Calculated properties

Task: estimate the HSE06 on r2SCAN geometries result for an O atom (bonded to 4 Ga; 3.42 Å from the defect) at interstitial H (charge -1; as a hydroxyl; nearest metals Ga at 2.4 Å, Ga at 2.7 Å, Ga at 2.8 Å, Ga at 2.9 Å and Ga at 3.1 Å) in Ga2O3 (amorphous) (remark: such values missed their lab check; a learned potential made the glass; metals trap two of the electrons, and in HSE06 such forms are almost never as stable as charge +1).
Answer: nuclear quadrupole coupling constant C_Q of ¹⁷O -4.47 MHz

Q: What does DFT-r2SCAN give for an O atom (bonded to 4 In; 2.64 Å from the defect) at interstitial H (charge -1; as H on metal; nearest metals In at 1.8 Å, In at 2.0 Å, In at 2.8 Å, In at 3.0 Å and In at 3.4 Å) in amorphous In-Ga-Zn oxide (In:Ga:Zn = 3:1:2) (remark: such values missed their lab check; a learned potential made the glass; usually not the lowest form at this charge; includes a lasting rearrangement of the glass)?
A: The nuclear quadrupole coupling constant C_Q of ¹⁷O is -1.06 MHz and the asymmetry parameter η of the electric field gradient tensor is 0.87.